First-principles data

We ran r²SCAN on Zr4ZnIn (C2/m) and found that its density of electronic states at εF is 0.73 per eV per atom.

When ScNi5Al4 (P4/mmm) is calculated with r²SCAN, the density of electronic states at εF is 0.53 per eV per atom.